First-principles data

r2SCAN+rVV10 run on C₂₆H₄₆Si₂ (P1̄) finished: bulk modulus B0 = 11 GPa